Within r²SCAN, CaHfF6 in Cmme is found to have a V/N of 12.7 Å^3/atom.
Co5CuS8 in F-43m was studied in r²SCAN, where its ΔE_f equals -0.53 eV per atom.
Within r2SCAN shifted to the HSE06 gap, NbCoRbSe3 in P21/m is found to have a long-wavelength refractive index of 3.10, a high-frequency dielectric constant of 9.59, an optical constant n at 589 nm of 3.24, a birefringence in the long-wavelength limit of 0.912, a birefringence at 589 nm of 1.240 and a photon energy at which the direct absorption coefficient reaches 1 μm⁻¹ of 1.22 eV.
Within r²SCAN, AlMn3Ti4 in P4/mmm is found to have an average Bader charge of Ti of 1.09 e, an average Bader charge of Mn of -1.19 e and an average Bader charge of Al of -0.78 e.